Calculated properties

Q: What does PET-OMat-S (machine-learned potential) give for the (010) face of CuNiYLa (Amm2) (slab thickness = 11.3 Å)?
A: The surface formation energy is 0.99 J/m^2.

Q: What does PET-OMat-S (machine-learned potential) give for the (001) face of VGe (P2₁3) (slab thickness = 4.8 Å) (remark: doubtful)?
A: The surface formation energy is 1.17 J/m^2.

Task: estimate the optB86b-vdW result for the (100) face of TaMg₂N₃ (Cmc2₁) (slab thickness = 15.2 Å) (remark: doubtful: it includes the strain energy of another functional's geometry).
Answer: surface formation energy 1.44 J/m^2

Task: estimate the HSE06 result for the (110) surface of Sr3Au2Ga4 (C2/m) (8.3 Å film) (remark: doubtful: it includes the strain energy of another functional's geometry).
Answer: surface formation energy 0.79 J/m^2

Q: What does r²SCAN+rVV10+SOC give for the (101̄1) face of Pt₄Rh (R3̄m) (slab thickness = 4.8 Å) (remark: doubtful: it includes the strain energy of another functional's geometry)?
A: The surface formation energy is 2.39 J/m^2.

Q: What does PBEsol give for the (110) face of BiInMg (F4̄3m) (slab thickness = 9.9 Å)?
A: The surface formation energy is 0.52 J/m^2.

Q: What does PET-MAD-S 1.6 (machine-learned potential) give for the (001) face of HgPb₂F₆ (Immm) (slab thickness = 12.2 Å)?
A: The surface formation energy is 0.32 J/m^2.

Task: estimate the HSE06 result for the (100) face of Cu₂LuSi₂ (I4/mmm) (slab thickness = 3.9 Å) (remark: doubtful: it includes the strain energy of another functional's geometry).
Answer: surface formation energy 1.66 J/m^2

Q: What does HSE06 give for the (010) face of CuPd₂Pt (Cmcm) (slab thickness = 7.7 Å) (remark: doubtful: it includes the strain energy of another functional's geometry)?
A: The surface formation energy is 1.54 J/m^2.

Task: estimate the SCAN+rVV10 result for the (001) face of Mo₈WTa₃ (Immm) (slab thickness = 14.3 Å) (remark: doubtful: it includes the strain energy of another functional's geometry).
Answer: surface formation energy 3.92 J/m^2

Q: What does rMS-RPBEl give for the (100) surface of YCu4As2 (P42/mnm) (3.7 Å film) (remark: doubtful: it includes the strain energy of another functional's geometry)?
A: The surface formation energy is 1.10 J/m^2.

Task: estimate the LDA result for the (010) face of AlInBP₃ (Imm2) (slab thickness = 7.4 Å) (remark: doubtful: it includes the strain energy of another functional's geometry).
Answer: surface formation energy 0.93 J/m^2